compound	symmetry	system	theory	result
KAg₄F₄	C2/m, no. 12	spin-paired calculation	r2SCAN	density ρ 6.34 g/cm³; cohesive energy Ec 3.17 eV per atom; DOS at the Fermi level 0.076 per eV per atom
Mn3Fe4Pd8Al9	P4/mmm	-	r2SCAN	highest magnetic moment on any atom 4.19 μ_B; Js 0.17 T; unsigned degree of spin polarisation at EF 9 %; energy of the lowest non-ferromagnetic order relative to the ferromagnetic state -89 meV per magnetic atom
Na₂LiGdBr₆	R3, no. 146	-	r2SCAN+rVV10	gravimetric capacity from sodium released in the initial oxidation step 78 mAh/g; Na capacity of the first reduction step 19 mAh/g
Na₂PdS₂	Immm, no. 71	-	HSEsol	formation energy per atom -0.98 eV per atom